1. 2H-gallium(III) phosphide: PBEsol+D3(BJ) shear modulus (Hill average) 51.21 GPa, Young's modulus (Hill average) 128.2 GPa, elastic constant C11 162.4 GPa, elastic constant C12 56.36 GPa, elastic constant C13 37.64 GPa; vs measured: GaP (F-43m): shear modulus 56.5 GPa, Young's modulus 140 GPa
2. rhombohedral BFO: HSE06 hybrid DFT calculated band gap 3.26 eV
3. Au3In in No. 225: r2SCAN meta-GGA (remark: without LO-TO splitting) highest zone-center phonon frequency 117 cm-1
4. Fe3PtNi4 in No. 123, uniaxial strain ∥ [001]: +1%: GGA-PBEsol density of states within about 0.2 eV of the Fermi level 0.756 states/eV per atom, spin polarisation near the Fermi level -53.84 %, largest spin moment on one atom 2.789 μB, energy relative to the unstrained cell 0.592 meV/atom, uniaxial stress, positive in tension 1.548 GPa
5. calcite-type ferrous carbonate: GGA-PBEsol lattice constant a 4.679 Å, lattice constant c 14.87 Å, density 4.093 g/cm³, mean distance to the nearest neighbour 1.459 Å; vs measured: a = 4.689, c = 15.373 Å (siderite, calcite type), density 3.9 g/cm³ (siderite, given as specific gravity)
6. PbSi5C4Ge2 in No. 146: DFT-LDA (remark: doubtful: the gap is so narrow that the bands may be inverted) hole mass (harmonic mean over directions) 0.419 m_e
7. Al5PAs4 in No. 160, (0001)-plane biaxial strain: +1%, cell clamped out of plane: GGA-PBEsol lowest optical phonon at the zone centre (negative if imaginary) 52.15 cm⁻¹, mean electronic relative permittivity 9.397, long-wavelength refractive index (mean over directions) 3.065
8. BiGaO3 in No. 167: GGA-PBE formation energy -1.44 eV/atom
9. MoAg in No. 65, +1.5% [010]/[100] shear strain: GGA-PBE density of states within about 0.2 eV of the Fermi level 0.673 states/eV per atom, mean Fermi velocity 5.645 10⁵ m/s
10. Zr2TiSiO8 in Cmmm: LAK (remark: doubtful: it includes the strain energy of another functional's geometry) formation energy -3.32 eV/atom
11. MnFeP2Se6, atomically thin sheet: GGA-PBEsol calculated band gap 0.41 eV
12. TiWO5 in I4mm, on the lattice of HfWO5: r2SCAN meta-GGA (remark: doubtful) hole mass (harmonic mean over directions) 1.526 m_e
13. spinel CdCr2S4 in Fd-3m, +2.25% biaxial strain in the (001) plane: GGA-PBE net magnetic moment 0.86 μB/atom; vs measured: unstrained CdCr2S4 (spinel, Fd-3m): saturation moment per atom 0.843 μB
14. CaB2VO6 in No. 2: r2SCAN meta-GGA largest spin moment on one atom 1.010 μB
15. 2H-silicon carbide, uniaxial strain ∥ [1-100]: -1.2%: GGA-PBEsol mean transverse strain 0.180 %
16. cubic diamond (carbon), ε_biax = -0.5% in the (111) plane: HSE06@PBE calculated band gap 5.29 eV; vs measured: unstrained C (diamond, Fd-3m): band gap 5.4 eV (0 K)